Computed values

We ran PBEsol on CaAlF6 (Fm-3m) (+0.75% uniaxial strain along [111]) (remark: without LO-TO splitting) and found that its top zone-centre optical mode is 581 cm⁻¹.
When NaLi2BiBr6 (R-3, rhombohedral) is calculated with r2SCAN+SOC, the average volume per atom is 29 Å3/atom.
When Mg2Pd3Zn (P4/mmm) is calculated with PBEsol, the bulk modulus K is 120 GPa.
We ran PBEsol on Al2B5N6P (R3m, rhombohedral) and found that its lowest Γ-point phonon frequency excluding acoustic modes (imaginary reported as negative) is 106.2 cm⁻¹.